Computed values

Task: estimate the r2SCAN ΔSCF on r2SCAN+rVV10 geometries result for a surface O atom (bonded to Si, and to Fe of the adsorbate; 0.3 Å below the adsorbate-free surface's top heavy atom) beside the adsorbed product of the step O-Fe(C5H5)* + HCOOH → O-Fe(O2CH)* + CpH (earlier: FeCp2 binds at O-H and loses Cp as CpH) on hydroxylated α-cristobalite SiO₂(101) (single silanols, 4.9 OH/nm²) (adsorption density 0.61 nm⁻²) (remark: its lab check passed, but had no case like this; the product may have lower forms; less sure, as electrons probably drifted into a level that the hole pulls down).
Answer: core-level O 1s binding energy (from the vacuum level of the adsorbate-free surface, calibrated to one measured line) 536.47 eV, core-level O 1s binding-energy shift (relative to the substrate's own line) -1.51 eV and final-state (screening) part of the O 1s shift (relative to the substrate's own line) -0.48 eV